* ordered Hf1.5Ti0.5MoN3 (P-62m): rSCAN density of states N(E) averaged over approximately EF ± 0.4 eV 0.378 states/eV per atom
* Hf5Zr2NbN8 (Pm): DFT (PBEsol) density of states N(E) averaged over approximately EF ± 0.4 eV 0.304 states/eV per atom
* S phase (Al2CuMg), Li_Cu defect, 12.5% Li substitution: DFT (r2SCAN) density of states N(E) averaged over approximately EF ± 0.4 eV 0.257 states/eV per atom
* Se4SnTa (P-3m1): PBE+D3(BJ) (remark: doubtful) density of states N(E) averaged over approximately EF ± 0.4 eV 0.547 states/eV per atom
* PbSi3 (R3m): DFT (PBEsol) density of states N(E) averaged over approximately EF ± 0.4 eV 0.149 states/eV per atom
* B4TaZn (Pmmm), C_B defect (site 2 of 2), 12.5% C substitution: DFT (PBEsol) density of states N(E) averaged over approximately EF ± 0.4 eV 0.200 states/eV per atom
* MoS2TaTe2 (P-6m2): PBE+D3(BJ) density of states N(E) averaged over approximately EF ± 0.4 eV 0.523 states/eV per atom
* MoN2Ti (P-3m1): AM05 density of states N(E) averaged over approximately EF ± 0.4 eV 0.359 states/eV per atom
* CNNbTa (Pmm2), V_C^{0} defect, 32 atoms/cell: DFT (r2SCAN) density of states N(E) averaged over approximately EF ± 0.4 eV 0.453 states/eV per atom
* CoGe4IrNi6Si4 (Pm): DFT (LDA) density of states N(E) averaged over approximately EF ± 0.4 eV 0.333 states/eV per atom
* Co3Pd (Pmm2): DFT (PBE) density of states N(E) averaged over approximately EF ± 0.4 eV 0.875 states/eV per atom, spin polarization near the Fermi level -62.85 %, largest single-site spin moment (m_max) 1.760 Bohr magnetons
* W2GeSi3 (Amm2), Bi substituting for Ge, 25% Bi: DFT (PBEsol) density of states N(E) averaged over approximately EF ± 0.4 eV 0.196 states/eV per atom
* platinum diselenide (PtSe2), 2D form: DFT (PBEsol) (remark: doubtful: the average over energy may be far from the value at the Fermi level itself, and can even change the other way) density of states N(E) averaged over approximately EF ± 0.4 eV 0.016 states/eV per atom
* ThCr2Si2-type Ir2Si2Y: DFT (r2SCAN) density of states N(E) averaged over approximately EF ± 0.4 eV 0.292 states/eV per atom
* CHfN3Zr3 (P3m1), O_N defect (next to 1 C, 3 Hf, 1 N and 3 Zr), 8.33% O substitution: LAK density of states N(E) averaged over approximately EF ± 0.4 eV 0.222 states/eV per atom
* NbW3 (P4/mmm): DFT (PBEsol) density of states N(E) averaged over approximately EF ± 0.4 eV 0.419 states/eV per atom
* ordered Ba0.5Ca0.5RuO3 (Fm-3m): DFT (r2SCAN) density of states N(E) averaged over approximately EF ± 0.4 eV 0.279 states/eV per atom, spin polarization near the Fermi level -49.72 %, maximum phonon frequency at Γ (simulation cell) 688.5 cm^-1, largest single-site spin moment (m_max) 1.156 Bohr magnetons
* Co3PdSi4 (R3): DFT (PBEsol) (remark: doubtful) density of states N(E) averaged over approximately EF ± 0.4 eV 0.354 states/eV per atom
* Hf4Ni7Ge6 (Im-3m): DFT (PBEsol) density of states N(E) averaged over approximately EF ± 0.4 eV 0.744 states/eV per atom
* Hf3Ti2N5 (C2/m), O substituting for N (site 1 of 3), 1 in 15: DFT (r2SCAN) density of states N(E) averaged over approximately EF ± 0.4 eV 0.391 states/eV per atom
* face-centered tetragonal indium: DFT (PBEsol) density of states N(E) averaged over approximately EF ± 0.4 eV 0.425 states/eV per atom
* heazlewoodite (nickel subsulfide), Cl_S defect, 7.14% Cl-doped, under -3% (0001) epitaxial strain: DFT (PBE) density of states N(E) averaged over approximately EF ± 0.4 eV 0.533 states/eV per atom
* CaPbPd (P-62m): DFT (PBE) density of states N(E) averaged over approximately EF ± 0.4 eV 0.474 states/eV per atom
* ordered PdPtGe0.5Si1.5 (Pm): DFT (PBEsol) density of states N(E) averaged over approximately EF ± 0.4 eV 0.258 states/eV per atom, Pt4GeSi3–Pd4GeSi3 mixing energy (Pm endmembers as reference) -7.998 meV/atom
* ordered Hf0.5Ti0.5C (Pmmn): DFT (PBEsol) density of states N(E) averaged over approximately EF ± 0.4 eV 0.155 states/eV per atom
* MnSe2TaTe2 (P-6m2): r2SCAN+rVV10 (remark: not the ground state) density of states N(E) averaged over approximately EF ± 0.4 eV 0.460 states/eV per atom, spin polarization near the Fermi level 25.30 %, largest single-site spin moment (m_max) 3.426 Bohr magnetons
* CdHg2Ni6Pb3 (P-6m2): DFT (PBEsol) density of states N(E) averaged over approximately EF ± 0.4 eV 0.583 states/eV per atom
* AlC3V4 MAX phase (P6_3/mmc): DFT (PBEsol) density of states N(E) averaged over approximately EF ± 0.4 eV 0.410 states/eV per atom
* ordered PtS0.4Se1.6 (P-3m1), Pt_i^{0} defect, 45 atoms/cell: r2SCAN+rVV10 density of states N(E) averaged over approximately EF ± 0.4 eV 0.268 states/eV per atom
* GaB2As3 (P3m1): revTPSS density of states N(E) averaged over approximately EF ± 0.4 eV 0.088 states/eV per atom
* AlAsGa2N2 (P3m1), V_As^{0} defect, 24 atoms/cell: DFT (PBE) density of states N(E) averaged over approximately EF ± 0.4 eV 0.205 states/eV per atom
* ordered NbW0.5Mo0.5S4 (Pmm2), In_Nb defect (site 2 of 2), 1 out of 4: DFT (LDA) (remark: doubtful: the cells may differ in a second way, such as a distortion that only some of them made, so their differences needn't come from the stated change) density of states N(E) averaged over approximately EF ± 0.4 eV 0.297 states/eV per atom